First-principles data

Crystal & Symmetry & Method & Mean imaginary part of the interband dielectric function from 800 to 2500 nm \\
\hline
Ag2AuIn & I-4m2 & DFT-r2SCAN & 18 \\
Sc$_4$AgInAl$_2$ & R$\bar{3}$m, No. 166 & DFT-r2SCAN & 22 \\
Ti6C4P & Cmcm & DFT-r2SCAN & 32 \\
Tb$_5$Si$_3$C & P6$_3$/mcm, No. 193 & DFT-r2SCAN & 22 \\
La$_2$Ir$_2$Sn & Immm, No. 71 & DFT-r2SCAN & 28 \\
La$_2$AlSe & Cmcm, No. 63 & r²SCAN+rVV10 & 26 \\
Y$_4$Se$_3$S & Pm$\bar{3}$m, No. 221 & DFT-r2SCAN & 2.1 \\
Y$_3$Rh$_2$Sn$_7$ & Cmmm, No. 65 & DFT-r2SCAN & 30 \\